With MACE-MPA-0 (machine-learned potential), we obtain for monoclinic Pt$_4$GeSi$_3$ (Pm, No. 6) a G$_{Hill}$ of 60.96 GPa and a Young's modulus E in the Hill approximation of 164.6 GPa.
Calculations on GaAlSe3 (R32) with DFT (PBE) (remark: doubtful) yield a G$_{Hill}$ of 27.06 GPa, a Young's modulus E in the Hill approximation of 71.77 GPa, a single-crystal elastic constant C11 of 113.9 GPa, a single-crystal elastic constant C12 of 58.28 GPa, a single-crystal elastic constant C13 of 38.48 GPa and a single-crystal elastic constant C33 of 121.1 GPa.
Calculations on monoclinic Tl$_3$AlGa$_2$Se$_5$Te (Cm, No. 8) with SevenNet-0+D3(BJ) (machine-learned potential) yield a G$_{Hill}$ of 11.01 GPa, a Young's modulus E in the Hill approximation of 29.44 GPa, a highest zone-center phonon frequency of the computed cell of 378.1 1/cm, an energy of mixing ΔE$_{mix}$ (reference states: Tl$_3$Ga$_3$Se$_5$Te and Tl$_3$Al$_3$Se$_5$Te, both in space group Cm) of -4.699 meV/atom and a ν$_{VRH}$ of 0.337.
Calculations on tetragonal HfZrSiGeO$_8$ (I-4m2, No. 119) with MACE-MPA-0 (machine-learned potential) yield a G$_{Hill}$ of 86.21 GPa, a Young's modulus E in the Hill approximation of 226.2 GPa, a single-crystal elastic constant C11 of 348.4 GPa, a single-crystal elastic constant C12 of 72.73 GPa, a single-crystal elastic constant C13 of 140.8 GPa and a single-crystal elastic constant C33 of 432.0 GPa.
Calculations on trigonal Pb$_2$SnS$_2$Se (P3m1, No. 156) with DFT (PBE) yield a G$_{Hill}$ of 16.15 GPa, a Young's modulus E in the Hill approximation of 42.80 GPa, a single-crystal elastic constant C11 of 78.24 GPa, a single-crystal elastic constant C12 of 28.10 GPa, a single-crystal elastic constant C13 of 27.90 GPa and a single-crystal elastic constant C33 of 51.30 GPa.
With SevenNet-0+D3(BJ) (machine-learned potential), we obtain for InGaS2 (P63mc) a G$_{Hill}$ of 14.20 GPa, a Young's modulus E in the Hill approximation of 37.33 GPa, a single-crystal elastic constant C11 of 82.78 GPa, a single-crystal elastic constant C12 of 37.14 GPa, a single-crystal elastic constant C13 of 10.24 GPa and a single-crystal elastic constant C33 of 44.96 GPa.
Calculations on Cs2Pb2Br3Cl3 (Fmmm) with MACE-MPA-0+D3(BJ) (machine-learned potential) yield a G$_{Hill}$ of 9.59 GPa, a Young's modulus E in the Hill approximation of 25.17 GPa, a highest zone-center phonon frequency of the computed cell of 242.1 1/cm, a ν$_{VRH}$ of 0.312, a speed of sound (longitudinal, polycrystalline) of 2.847 km s⁻¹ and a transverse wave speed c$_T$ in a polycrystalline solid of 1.486 km s⁻¹.
With PET-OMat-S (machine-learned potential), we obtain for monoclinic In$_3$Ga$_3$As$_4$PSb (Pm, No. 6) a G$_{Hill}$ of 28.85 GPa, a Young's modulus E in the Hill approximation of 73.04 GPa, a highest zone-center phonon frequency of the computed cell of 304.1 1/cm, an energy of mixing ΔE$_{mix}$ (reference states: In$_3$Ga$_3$As$_5$Sb and In$_3$Ga$_3$P$_5$Sb, both in space group Pm) of 3.382 meV/atom, a ν$_{VRH}$ of 0.266 and a Vickers hardness (empirical model) of 4.356 GPa.